compound  system  theory  partial charge on W from IAO population analysis [e]  intrinsic atomic orbital (IAO) partial charge of the F ligand [e]  mean partial charge per coordinated hydroxide in the intrinsic atomic orbital basis [e]  IAO charge on the most positive H [e]  spin population on W
aqueous species WF(OH)5²⁻  S = 1 state in an octahedral environment  ωB97M-V/SMD//B3LYP-D4 with no outer waters  1.74  -0.69  -0.61  0.374  1.83